Calculations on a neutral vacant vanadium site (site 2 of 2) in V4AuCuC2 (vanadium gold copper carbide) (space group P-6m2) (32-atom cell, from the pure elements) with r²SCAN+SOC yield a defect formation enthalpy ΔHf of 3.71 eV.
With DFT (LDA), we obtain for a neutral vacant N site (site 5 of 5) in Zr5V2C2N5 (space group P1) (28-atom cell, from the pure elements) (remark: doubtful: it includes the strain energy of another functional's geometry) a defect formation enthalpy ΔHf of 4.20 eV.
Calculations on a neutral vacant Pd site in BaPdSn intermetallic (space group P213) (24-atom cell, from the pure elements) with r²SCAN+SOC (remark: doubtful: it includes the strain energy of another functional's geometry) yield a defect formation enthalpy ΔHf of 1.43 eV.
Calculations on a neutral vacant Zn site in Ag2ZnAsS4 (space group I-4) (32-atom cell, from the pure elements) with DFT-PBEsol yield a defect formation enthalpy ΔHf of 1.23 eV.
Calculations on a neutral In interstitial in In5Ga3Se7S (space group P1) (32-atom cell, from the pure elements) with PET-OMAD-S+D3(BJ) (machine-learned potential) yield a defect formation enthalpy ΔHf of 1.27 eV.
With DFT-HSE06, we obtain for a neutral vacant C site (next to 1 Mo and 3 Si) in W2MoSiC4 (space group P3m1) (32-atom cell, from the pure elements) (remark: doubtful: it includes the strain energy of another functional's geometry) a defect formation enthalpy ΔHf of 1.89 eV.
With DFT-PBEsol, we obtain for a neutral Mg antisite on the Ni site in MgNi2In intermetallic (space group P4/mmm) (32-atom cell, from the pure elements) a defect formation enthalpy ΔHf of 0.68 eV.
With DFT-PBEsol, we obtain for a neutral Nb antisite on the Mo site (next to 6 As) in NbMo3As6 (niobium molybdenum arsenide) (space group Cm) (30-atom cell, from the pure elements) a defect formation enthalpy ΔHf of -0.29 eV.
With DFT-r2SCAN, we obtain for neutral H at an interstitial site in K2NbRuO6 (potassium niobium ruthenium oxide) (space group Fm-3m) (40-atom cell, from the pure elements) (remark: doubtful) a defect formation enthalpy ΔHf of -0.46 eV.
Calculations on a neutral Te vacancy (site 1 of 3) in Sc5SbTe5 (space group P-1) (33-atom cell, from the pure elements) with DFT (LDA) (remark: doubtful: it includes the strain energy of another functional's geometry) yield a defect formation enthalpy ΔHf of 3.55 eV.
With r²SCAN+rVV10, we obtain for a neutral vacant Si site (next to 3 Cu and 3 Ni) in Ca2Ni3CuSi2 (calcium nickel copper silicide) (space group P3m1) (32-atom cell, from the pure elements) a defect formation enthalpy ΔHf of 3.30 eV.
Calculations on a neutral vacant La site in MgLaPd2 intermetallic (space group R-3m) (64-atom cell, from the pure elements) with DFT-r2SCAN (remark: doubtful) yield a defect formation enthalpy ΔHf of 3.88 eV.
With DFT-r2SCAN, we obtain for a neutral vacant Zn site (8-fold site) in Ca2Zn3Ga4Al intermetallic (space group P-4m2) (30-atom cell, from the pure elements) a defect formation enthalpy ΔHf of 1.43 eV.
Calculations on a neutral vacant As site in SnSi2As4 (space group P-42m) (28-atom cell, from the pure elements) with DFT-PBEsol yield a defect formation enthalpy ΔHf of 1.19 eV.
With DFT-r2SCAN, we obtain for a neutral Ga antisite on the Ag site in Ag2InGaTe4 (silver indium gallium telluride) (space group I-42m) (32-atom cell, from the pure elements) a defect formation enthalpy ΔHf of 1.04 eV.
With GAM, we obtain for a neutral vacant W site in Ta2WCo9 intermetallic (space group P4/mmm) (48-atom cell, from the pure elements) (remark: doubtful: it includes the strain energy of another functional's geometry) a defect formation enthalpy ΔHf of 4.02 eV.